First-principles data

We ran r²SCAN on the (001) surface of IrPTe (P213) (12.0 Å film) and found that its γ_surf is 1.20 J m-2.
When the neutral point defect Sb_Sc in Sc2CrSbO8 (Cmmm) (relative to the pure elements, supercell of 24 atoms) is calculated with PBEsol, the E_form is 4.29 eV.
We ran HSE06 on Sc5CuSe6S2 (R3m) and found that its atomic volume is 23.6 Å³ per atom.
When the (001) surface of Sc3Zr2Co2 (C2/m) (7.4 Å thick film) is calculated with HSE06, the E_vac − EF is 2.65 eV.